First-principles data

crystal	space group	method	remark	maximum zone-center phonon frequency (no LO-TO splitting) [1/cm]
RuZn5Zr	P4/mmm	PET-OMat-S (machine-learned potential)	without LO-TO splitting	252